First-principles data

compound & system & theory & remark & result \\
\hline
Ag_4 cluster on α-cristobalite SiO$_{2}$(101) (2.4 OSiMe3/nm², 2.4 OH/nm²) & most favorable adsorption geometry found, cluster unreacted with the surface & HSE06+D3(BJ)//r2SCAN+rVV10 & the same calculation in r2SCAN+rVV10 missed its lab check; an atom lies within the surface; may include a change of the surface itself & energy gain per atom on clustering of isolated adatoms (positive if clustering is favorable) 0.97 eV \\
supported Sn_3 cluster on W(110) with a half-monolayer (2×1) adlayer of O in 3-fold hollows & most favorable adsorption geometry found, cluster unreacted with the surface & r2SCAN+rVV10 & this method missed its lab check & energy gain per atom on clustering of isolated adatoms (positive if clustering is favorable) 0.00 eV; ΔE for detaching one adatom to infinite separation on the surface -0.02 eV; average binding energy per atom of the supported cluster, free-atom reference (positive = bound) 3.59 eV \\
Zn5 cluster on Ir(111) & most favorable adsorption geometry found, cluster unreacted with the surface & GGA-PBEsol & the same calculation in r2SCAN+rVV10 missed its lab check & energy gain per atom on clustering of isolated adatoms (positive if clustering is favorable) 0.15 eV; formation energy per atom relative to the bulk metal -0.50 eV; average binding energy per atom of the supported cluster, free-atom reference (positive = bound) 2.09 eV; splitting energy into 3-atom + 2-atom adsorbed clusters 0.39 eV \\
a 2-atom Ir cluster on Si(111), with one H on each top Si atom & lowest form found, including any reaction with the surface & r2SCAN+rVV10 & this method missed its lab check; an atom lies within the surface; it reacts with the surface, and a lower structure may well be missing & energy gain per atom on clustering of isolated adatoms (positive if clustering is favorable) 0.59 eV; formation energy per atom relative to the bulk metal 1.40 eV \\
ZnO(10$\bar{1}$0)-supported Pd_6 (clean surface, wurtzite phase) & most favorable adsorption geometry found, cluster unreacted with the surface & rev-vdW-DF2 & the same calculation in r2SCAN+rVV10 missed its lab check & energy gain per atom on clustering of isolated adatoms (positive if clustering is favorable) 0.88 eV; ΔE for detaching one adatom to infinite separation on the surface 1.20 eV; formation energy per atom relative to the bulk metal 1.19 eV; average binding energy per atom of the supported cluster, free-atom reference (positive = bound) 2.83 eV; splitting energy into 4-atom + 2-atom adsorbed clusters 1.89 eV; splitting energy into 3-atom + 3-atom adsorbed clusters 1.81 eV \\
Sb_3 on clean RuO$_{2}$(110) & most favorable adsorption geometry found, cluster unreacted with the surface & r2SCAN+rVV10 & this method missed its lab check; the slab's magnetism may be an artefact & energy gain per atom on clustering of isolated adatoms (positive if clustering is favorable) 0.38 eV; ΔE for detaching one adatom to infinite separation on the surface 0.40 eV; average binding energy per atom of the supported cluster, free-atom reference (positive = bound) 3.27 eV \\
5-atom Bi cluster on the hydroxylated m-HfO$_{2}$ ($\bar{1}$11) surface, with terminal and bridging OH coverages of 2.3 and 2.3 nm⁻² & most favorable adsorption geometry found, cluster unreacted with the surface & rev-vdW-DF2 & the same calculation in r2SCAN+rVV10 missed its lab check & energy gain per atom on clustering of isolated adatoms (positive if clustering is favorable) 1.51 eV; ΔE for detaching one adatom to infinite separation on the surface 1.02 eV; average binding energy per atom of the supported cluster, free-atom reference (positive = bound) 2.31 eV; splitting energy into 3-atom + 2-atom adsorbed clusters 1.47 eV \\
5-atom Rh cluster on θ-TaN(0001) with a full layer of NH in the sites of the next N & most favorable adsorption geometry found, cluster unreacted with the surface & RPBE & the same calculation in r2SCAN+rVV10 missed its lab check; the intact adatom is only metastable; rests on an intact structure that is metastable against reacting with the surface; an idealized termination & energy gain per atom on clustering of isolated adatoms (positive if clustering is favorable) 1.82 eV \\
Pt4 cluster on Rh(111) & most favorable adsorption geometry found, cluster unreacted with the surface & RPBE & the same calculation in r2SCAN+rVV10 missed its lab check; a larger cell may hold a lower, longer shape & energy gain per atom on clustering of isolated adatoms (positive if clustering is favorable) 0.33 eV; ΔE for detaching one adatom to infinite separation on the surface 0.29 eV; formation energy per atom relative to the bulk metal 0.45 eV; average binding energy per atom of the supported cluster, free-atom reference (positive = bound) 4.38 eV; splitting energy into 2-atom + 2-atom adsorbed clusters 0.75 eV \\